{"compound": "underdense amorphous InGaZnO4 of density 5.53 g/cm³", "system": "O atom (bonded to 3 In; to 2 In and 1 Ga without the defect; 2.72 Å from the defect) at interstitial H (charge -1; as a hydroxyl; nearest metals Ga at 2.3 Å, Ga at 2.4 Å, Ga at 3.0 Å, Ga at 3.0 Å and Ga at 3.1 Å)", "method": "LAK on r²SCAN geometries", "remark": "such values missed their lab check; a learned potential made the glass; metals trap two of the electrons, and in HSE06 such forms are almost never as stable as charge +1; includes a lasting rearrangement of the glass", "¹⁷O NMR quadrupolar coupling parameter C_Q [MHz]": -4.93}
{"compound": "orthorhombic Pca2_1 Hf0.5Zr0.5O2 with La and Sc on 6.25% and 6.25% of the cation sites and compensating V_O on 3.12% of the O sites", "system": "zero stress, one Hf14Zr14La2Sc2O62 special quasirandom structure (SQS)", "method": "r²SCAN+rVV10", "remark": "the polar phase is strongly distorted", "crystal density [g/cm3]": 7.815, "effective polar-mode frequency [cm^-1]": 279}
{"compound": "wurtzite Al0.75Sc0.25N with Zn on 8.33% of the cation sites and Si on 8.33% of the cation sites", "system": "stress-free, one quasi-random Al28Sc12Si4Zn4N48 cell, uniform polarization reversal through the layered hexagonal structure", "method": "r2SCAN", "remark": "the same calculation in r2SCAN+rVV10 missed its lab check; real films switch at far lower fields", "intrinsic switching field from the maximum slope of the energy path, forward [MV/cm]": 20.6, "intrinsic Ec from the steepest slope of the path (backward) [MV/cm]": 20.4}
{"compound": "splitting of CCHCHCHC* into CHCHC* and CHC* on the Mo3Si(110) surface with silicon as the outermost layer", "method": "rev-vdW-DF2", "C–C distance at the transition state (breaking bond) [Å]": 2.14, "imaginary frequency of the transition state (magnitude, rigid slab) [cm^-1]": 322, "Bader charge on the adsorbate in the transition state (net) [e]": -3.22, "E_ZPE(TS) − E_ZPE(IS) [eV]": -0.09}